DFT results

With harmonic transition-state theory on r2SCAN+rVV10//rev-vdW-DF2, we obtain for H transfer from N₂H₄* to hfac* to form Hhfac* and NH₂NH* on the Rh(100) surface (Hhfac: hexafluoroacetylacetone (enol), hfac: hexafluoroacetylacetonate) (remark: the same calculation in rev-vdW-DF2 missed its lab check on barriers) a common logarithm of the rate constant of the back reaction in s⁻¹ per site, at 300 °C and unit coverages of 9.1. With r²SCAN, we obtain for interstitial Na diffusion in hexagonal NbN in P6̄m2 a sodium Bader net charge in the minimum-energy state of 0.68 e, a Na magnetic moment in the lowest-energy configuration of 0 μ_B, a defect relaxation volume in the ground state of 14.0 Å^3, a d_min(Na-N) in the lowest-energy configuration of 1.91 Å and a d_min(Na-Nb) in the lowest-energy configuration of 2.35 Å. With GGA-PBEsol, we obtain for the band of the Hf-O stretch of O bonded to two Hf (mixed with the antisymmetric Hf-O stretch of O bonded to three Hf; skeletal bend at Hf bonded to Cl and four O; one mode per cell) at the reacting site after the step O-H* + (O)2HfCl2* → (O)3HfCl* + HCl (earlier: HfCl4 binds at O-H and loses Cl as HCl, then the grafted group loses Cl as HCl to another O-H; one surface proton had also moved) on hydroxylated monoclinic HfO₂(001) (bridging OH density 7.6 nm⁻²) (supercell cross-section 1.1 nm²) (remark: not checked against measurements; the product may have lower forms; less sure, as it couples to atoms that were held) an IR intensity per cell with the field normal to the surface of 26 km/mol. With r²SCAN, we obtain for an O atom (bonded to 3 In and 1 Ga; to 3 In without the defect; 3.70 Å from the defect) at interstitial H (charge -1; as a hydroxyl; nearest metals Zn at 2.5 Å, Zn at 2.5 Å, In at 2.7 Å, Ga at 2.7 Å and Zn at 3.2 Å) in amorphous mixed oxide of indium, gallium and zinc in the atomic proportions 2:1:3 (remark: not checked against measurements; a learned potential made the glass; it may ionize in a larger cell; metals trap two of the electrons, and in HSE06 such forms are almost never as stable as charge +1; without the cell's charged background, about 0.2 eV higher per unit of positive charge; with the core hole its sign may differ) an O 1s binding energy shift in the initial-state approximation, relative to the O mean in the pristine film of -0.16 eV and an initial-state oxygen 1s core-electron binding energy minus that of the same atom without the defect of -0.12 eV. With RPBE on r2SCAN geometries, we obtain for Sn substituting for N in orthorhombic MoN in Pnma (chemical potentials bounded by the elemental phases or spontaneous vacancy formation, competing compounds not considered) (remark: not checked against measurements; the perfect host can distort, which makes this less sure) a Sn impurity formation energy in the Mo-rich limit, referenced to bulk Sn of 7.90 eV and a Sn impurity formation energy in the N-rich limit, referenced to bulk Sn of 8.34 eV. With r²SCAN, we obtain for polar orthorhombic (Pca21) ZrO2 with Sc on 6.25% of the cation sites and V on 6.25% of the cation sites (stress-free, one quasi-random Zr28Sc2V2O64 cell, uniform polarization reversal through the tetragonal structure) (remark: the same calculation in r2SCAN+rVV10 missed its lab check; real films switch at far lower fields) an intrinsic coercive field from the maximum slope of the switching path, forward of 7.9 MV/cm and a backward intrinsic coercive field (maximum-slope estimate from the switching path) of 7.6 MV/cm. With harmonic transition-state theory on RPBE//rev-vdW-DF2, we obtain for the reaction Mo(C6H6)2* → Mo(C6H6)* + C6H6* on Si-terminated tetragonal MoSi2(112) precovered with 1.2 C6H6 per nm² (cell cross-section 1.65 nm^2) (remark: the path may rise further; any barrier to entering the layer is left out; only an estimate, as no saddle converged; may be too fast, as any rise to the separated fragments isn't counted) a log10 of the reactive sticking probability at 300 °C, assuming no blocking by the layer of -12.4. With harmonic transition-state theory on rev-vdW-DF2, we obtain for SiCl₄* → SiCl₃* + Cl* on Ni/Si-terminated NiSi(111) with 1.9 Me-amd per nm² (1.54 nm² cell, Me-amd: N,N'-dimethylacetamidinate) (remark: this method missed its lab check on clean surfaces' barriers; the search may have missed a lower arrangement of the layer; the saddle is mainly another motion than the bond's breaking; may be too fast, as any rise to the separated fragments isn't counted) a log10 of the rate constant of the forward reaction in s⁻¹ at 200 °C of 6.1, a log10 of the rate constant of the forward reaction in s⁻¹ at 300 °C of 7.2, a log10 of the rate constant of the forward reaction in s⁻¹ at 400 °C of 8.0 and a log10 of the reactive sticking probability at 300 °C, assuming no blocking by the layer of -4.3. With TASK on r2SCAN+rVV10 geometries, we obtain for 2H-WSe₂ (P63/mmc) doped on the Se site to O/(O + Se) = 6.25% (2.0×10²¹ cm⁻³) (layered bulk, neutral dopants in a periodic supercell, undoped r2SCAN+rVV10 lattice parameters, without SOC) (remark: not checked against measurements) a ΔE of the lowest split CBM level (doped minus undoped) of 0.066 eV, a lowest-sublevel spectral weight of the split conduction band minimum (CBM) of 53 %, a shift with doping of the next-to-lowest level of the split conduction band minimum (CBM) of 0.122 eV, a Bloch spectral weight of the next-to-lowest level of the split CB edge of 15 %, a doping-induced shift of the third-lowest CBM sublevel of 0.274 eV and a SW of the third-lowest conduction-band-edge sublevel of 20 %. With r2SCAN with half a core hole, we obtain for an O atom (neighbours In at 2.17 Å (which has 6 O), In at 2.18 Å (4 O), In at 2.21 Å (6 O), In at 2.25 Å (5 O); 2.41 Å from the defect) at an O vacancy (charge 0; the missing O was bonded to 4 In; nearest metals In at 1.9 Å, In at 1.9 Å, In at 2.3 Å, In at 2.4 Å and In at 3.8 Å) in a-InZnO (In:Zn = 5:1) (spectrum broadened by 1 eV, photon energies calibrated using the experimental ZnO peak) (remark: such values missed their lab check; a learned potential made the glass; it may ionize in a larger cell) an onset energy of the oxygen K-edge NEXAFS spectrum at the 0.25 Mb level of 531.03 eV, a center of gravity of the O K-edge absorption from 528 to 548 eV of 537.96 eV, a location of the 1st of 2 maxima in the O K-edge absorption cross-section of 534.3 eV and an energy of the 2nd of 2 peaks in the O K-edge XANES of 537.4 eV. Calculations on a Zn atom (bonded to 4 O; 3.07 Å from the defect) at an O vacancy holding two H (charge 0; as two H on metals; the missing O was bonded to 1 Ga and 3 Zn; nearest metals Ga at 1.8 Å, Zn at 2.1 Å, Zn at 2.2 Å, Zn at 3.1 Å and Zn at 3.2 Å) in a-GaZnO (Ga:Zn = 1:2) with LAK on r2SCAN geometries (remark: such values missed their lab check; a learned potential made the glass; includes a lasting rearrangement of the glass) yield a nuclear quadrupole coupling constant C_Q of ⁶⁷Zn of 12.9 MHz. Calculations on the band of the Si-N stretch of NH2 bonded to Si (2 modes per cell) at the reacting site before the step N-H* + Hf(NEtMe)4 → N-Hf(NEtMe)3* + HNEtMe on Si(100)-(2×1):H,NH₂ (one of each per dimer, NH₂ at the same end of every dimer in a row) (supercell cross-section 1.2 nm²) with GGA-PBEsol yield a harmonic freq. (intensity-weighted avg.) of 794 cm^-1. With LDA on r2SCAN+rVV10 geometries, we obtain for the short-circuited Mo(110)/Pca2_1-Hf₀.₅Zr₀.₅O₂(001)/Mo(110) heterostructure (8 cation planes thick, ordered alloy, bcc Mo strained to fit the film, abrupt single-domain model, polarization counted from cubic fluorite, with Ti in place of all the outermost cations at its top interface, polarized toward the top interface) (remark: not checked against measurements) a change in electron barrier height at the top interface relative to the stoichiometric interface of 0.66 eV. With r2SCAN+rVV10, we obtain for a surface Mo atom (bonded to O, H and 10 Mo; 1.2 Å below the adsorbate-free surface's top heavy atom) beside the adsorbed product of the step SiH3(NiPr2) → SiH3* + NiPr2* on Mo(110), with half a layer of O in threefold hollows (2×1) (coverage 0.89 per nm²) (remark: the product may have lower forms) a Mo-O bond distance of 2.07 Å, a Mo-H bond distance of 2.07 Å, a smallest bonded Mo–Mo distance of 2.62 Å and a largest bond length d(Mo–Mo) of 3.16 Å. Calculations on Al substituting for Zr paired with Al substituting for Zr in monoclinic ZrO₂ in P2₁/c (charge -1, spin 1/2, about C1 symmetry, nucleus: O with 1 Al at 1.84 Å and 2 Zr at 2.19 to 2.23 Å, 2.4 Å from the atom with the most spin) with r2SCAN on HSE06 geometries (remark: this charge is never the stable one; in a test radical the isotropic part was over 25% off the all-electron value) yield a ¹⁷O hyperfine coupling (A_xx + A_yy + A_zz)/3 of -49.3 MHz and an anisotropic ¹⁷O hyperfine coupling constant b (A∥ = a + 2b) of -33.9 MHz. Calculations on an ordered monolayer of the carboxylic acid C9H18O2 (R-COOH → RCOO* + H*, R = octyl, H* on a surface anion) on clean RuO₂(110) surface (Γ = 2.55 molecules nm⁻², 1/cell) with rev-vdW-DF2 (remark: this kind of calculation missed its lab check; r2SCAN+rVV10's magnetism here may be an artefact; without spin, though the layer may be magnetic) yield a monolayer thickness d between the uppermost atoms of the uncoated substrate and of the molecules, neglecting H of 6.8 Å.